DFT results

| formula | symmetry | case | functional | change in cell volume [%] |
|---|---|---|---|---|
| anti-NiAs-type niobium nitride | - | at 2.5 GPa | DFT-r2SCAN | -0.740 |
| AlB₂As₃ | I4̄m2 | at 7.5 GPa | DFT-r2SCAN | -5.809 |
| InAl3Se4 | P63mc | at 1.5 GPa | r²SCAN+D3(BJ) | -4.497 |
| Cd₂Rb₂F₄BrCl | I4mm | at 1 GPa | DFT-PBEsol | -3.404 |
| Al₂Mg₂S₃Te₂ | P3̄m1 | at 3 GPa | HSE06+D3 | -6.994 |
| GaAlO3 | R3m | at 1.5 GPa | rev-vdW-DF2 | -4.324 |
| GaCuI₄ | I4̄ | at 1.5 GPa | DFT-HSE06 | -14.16 |
| alpha-boron suboxide | - | at 4 GPa | DFT-r2SCAN | -1.649 |
| SnGeO₄ | I4̄m2 | at 10 GPa | DFT-r2SCAN | -4.899 |
| W3VSi2C6 | P3m1 | at 10 GPa | DFT-r2SCAN | -3.907 |
| SnGaAlMgAs₄ | I4̄ | at 3 GPa | DFT-HSE06 | -4.247 |
| Sr₅SSe₄ | I4/mmm | at 4 GPa | DFT-r2SCAN | -7.129 |
| ZrSnSSe3 | P3m1 | at 1.5 GPa | HSE06+D3 | -5.801 |
| GaInB₂N₄ | I4̄2m | at 3 GPa | DFT-r2SCAN | -1.204 |
| ZnMgSSe | R3m | at 0.5 GPa | DFT-r2SCAN | -0.794 |
| CIN | R3m | at 1 GPa | HSE06+D3 | -12.62 |